PmMg₉Cd₆Bi₁₁ (space group Pm, No. 6) was studied in r2SCAN, where its ρ equals 6.54 g/cc, its formation energy with respect to competing phases equals 57 meV atom⁻¹ and its DOS(E_F) equals 0.04 per eV per atom.

Within r2SCAN, Cs₂LiLuBi₂ (space group P4̄m2, No. 115) is found to have a ρ of 6.02 g/cc, a formation energy with respect to competing phases of -41 meV atom⁻¹ and a cohesive energy of 2.72 eV atom⁻¹.

Within r2SCAN, monoclinic double perovskite Sr₂NiTeO₆ is found to have a ρ of 6.15 g/cc, a formation energy with respect to competing phases of -35 meV atom⁻¹ and a cohesive energy of 4.89 eV atom⁻¹. In experiments on it, the density is 6.15 g/cm³ (monoclinic distorted perovskite, X-ray density, X-ray diffraction).

Within r2SCAN, TlReO₄ (space group I4₁/amd, No. 141) is found to have a ρ of 6.01 g/cc and a cohesive energy of 5.08 eV atom⁻¹. In experiments on TlReO4 (phase not stated), the density is 6.89 g/cm³.